First-principles data

tetragonal CoInSc2 (P4/mmm, tetragonal), element: Co, hole: whole by r²SCAN, with a whole hole (remark: may be 1 to 2 eV off in a magnet with no gap) => first inflection of the Co K edge with a whole hole 7716.7 eV, first peak of the Co K edge with a whole hole 7718.2 eV, tallest peak of the Co K edge with a whole hole 7728.5 eV